Calculated properties

compound  system  method  remark  result
OH-terminated m-HfO2(-111) (terminal OH: 2.3 nm⁻², bridging OH: 2.3 nm⁻²)  C atom (in C3H9Si; bonded to 3 H and Si; one of 3 alike) of the adsorbed product of the step O-H* + SiMe3Cl → O-SiMe3* + HCl, coverage 0.76 per nm²  HSE06 ΔSCF on r2SCAN+rVV10 geometries  not checked against measurements; the product may have lower forms  C 1s binding energy shift relative to C bonded to 3 H and one Si in gas-phase SiMe3Cl -1.05 eV
dehydrated a-SiO2 (strained, exposed Si sites, 1.4 free OH nm⁻²)  C atom (bonded to 3 H and C) of intact adsorbed acetic acid, coverage 0.69 per nm²  PBEsol ΔSCF on r2SCAN+rVV10 geometries  not checked against measurements; one small patch, and a learned potential made the glass; the surface is metastable, as it has a lower form; at best metastable, as a reacted form is lower  C 1s core-level shift with respect to C bound to 3 H and another C in gaseous AcOH 0.75 eV
bare Ru(0001) surface  C atom (bonded to 3 H and N; C-N 1.44 Å; one of 4 alike) of intact adsorbed Sn(NMe2)4, coverage 0.99 per nm²  r2SCAN ΔSCF on r2SCAN+rVV10 geometries  not checked against measurements; partly dissociated, with a bond stretched by over 18%; at best metastable, as a reacted form is lower  C 1s BE shift vs. C bonded to 3 H and N in Sn(NMe2)4(g) (WF of adsorbate-free surface added) -1.16 eV; ΔEB(C 1s), initial-state part (vs. C bound to 3 H and N in gas-phase Sn(NMe2)4, adsorbate-free surface WF added) 0.87 eV; final-state (screening) part of the C 1s shift (relative to C bonded to 3 H and N in gaseous Sn(NMe2)4, after adding the adsorbate-free surface's work function) -2.03 eV
amorphous Al2O3 with 7.2 OH per nm²  C atom (bonded to 3 H and N) of intact adsorbed HNEtMe, coverage 0.90 per nm²  HSE06 ΔSCF on r2SCAN+rVV10 geometries  not checked against measurements; one small patch, and a learned potential made the glass; the surface is metastable, as it has a lower form  core-level C 1s binding-energy shift (relative to C bonded to 3 H and N in gaseous HNEtMe) 0.08 eV
bare Al(111) surface  C atom (in C2H6N; bonded to 3 H and N; one of 2 alike) of the adsorbed product of the step SiMe3(NMe2) → SiMe3* + NMe2*, coverage 0.91 per nm²  PBEsol ΔSCF on r2SCAN+rVV10 geometries  not checked against measurements; the product may have lower forms  C 1s binding energy plus the adsorbate-free surface's work function, minus the 1s binding energy of C bonded to 3 H and one N in gas-phase Me3SiNMe2 -1.74 eV
bare Mo(110)  C atom (in C5H13O2Si; bonded to 3 H and C) of reacted Si(nPr)(OMe)3 (split into C5H13O2Si (on Mo) and CH3O (on Mo)), coverage 0.65 per nm²  r2SCAN ΔSCF on r2SCAN+rVV10 geometries  not checked against measurements; other products may be lower  core-level C 1s binding-energy shift (relative to C bonded to 3 H and C in gaseous Si(nPr)(OMe)3, after adding the adsorbate-free surface's work function) -0.90 eV; initial-state part of the C 1s shift (relative to C bonded to 3 H and C in gaseous Si(nPr)(OMe)3, after adding the adsorbate-free surface's work function) 1.04 eV; final-state (screening) part of the C 1s shift (relative to C bonded to 3 H and C in gaseous Si(nPr)(OMe)3, after adding the adsorbate-free surface's work function) -1.94 eV